Computed values

Crystal & Symmetry & Functional & Static relative permittivity & observed \\
\hline
Hf2TiGeO8 & I-4 & DFT (r2SCAN) & 21 & - \\
Re3Si4Te3 & Im-3m & HSEsol & 30 & - \\
plutonium tungsten oxide PuWO6 & R-3 & r2SCAN+U, with HSE06's ε∞ & 59 & - \\
GaGe2Si2As & P212121 & r2SCANh & 12 & - \\
K2Hf3O6(O2) & P21/m & hybrid DFT (HSE06) & 11 & - \\
trigonal LiNbO3 & - & DFT (r2SCAN) & 34 & static permittivity 28 (single crystal, 298 K, component along modulating field) \\
Al2WO6 & P6/mcc & r2SCAN0 & 6 & - \\
hafnium titanium oxide Hf3TiO8 & I-42m & DFT (r2SCAN) & 43 & - \\
calcium molybdenum oxide CaMo2O7 & P21 & hybrid DFT (HSE06) & 6 & - \\
lanthanum aluminum nitride LaAlN2 & P21/c & hybrid DFT (HSE06) & 32 & - \\
lithium zirconium sulfide Li2ZrS3 & C2/m & DFT (r2SCAN) & 25 & - \\
yttrium chromium tungsten oxide YCrWO6 & P312 & r2SCAN, with HSE06's ε∞ & 22 & - \\
BeGaAsTe & P3m1 & r2SCAN+rVV10 & 10 & - \\
gadolinium scandium tungsten oxide Gd7ScW12O48 & R3 & hybrid DFT (HSE06) & 6 & - \\
Rb2HfO3 & P21 & r2SCAN0 & 7 & - \\
CsLu4Ga3Sn2O15 & P3 & r2SCANh & 10 & - \\
potassium niobium oxide KNbO3 & Cc & DFT (r2SCAN) & 69 & KNbO3 (Amm2): static permittivity 700 (293 K, approximate value) \\
lead bismuth telluride Pb3Bi2Te6 & P3112 & r2SCAN+rVV10 & 254 & - \\
Sc2(CH2O2N)(OCN)(OH)3F & P1 & hybrid DFT (HSE06) & 7 & - \\
CsCuZnTiSe4 & Ama2 & HSEsol & 8 & - \\
YIrSe3 & Pnma & HSE06+D3 & 20 & - \\
ZnAlON & I41md & r2SCANh & 22 & - \\
sodium scandium titanium oxide NaScTi7O16 & Pmm2 & B3LYP & 28 & - \\
HgSiO3 & I-4 & r2SCAN0 & 4 & - \\
Ag2SiTe2Se & Cmc21 & HSEsol & 11 & - \\
HBO2 & Cc & DFT (r2SCAN) & 6 & HBO2 (HBO2-II, P21/c): static permittivity 4.21 (ceramic, microwave frequency, 94.7% dense, cold sintered at 120 °C) \\
cadmium zinc arsenide CdZnAs4 & F222 & r2SCANh & 17 & - \\
Pb25Mg7Se8S24 & R3m & r2SCAN+rVV10 & 74 & - \\
yttrium titanium tantalum oxide YTiTaO6 & P21/c & r2SCANh & 21 & YTiTaO6 (Pbcn): static permittivity 22.1 (ceramic, microwave frequency) \\
Al6WO12 & R-3 & DFT (r2SCAN) & 20 & - \\
NaZnAlS3 & Pmn21 & DFT (r2SCAN) & 8 & - \\
aluminum tungsten oxide AlW3O8 & P-1 & r2SCAN+U, with PBEsol+U's ε∞ & 17 & - \\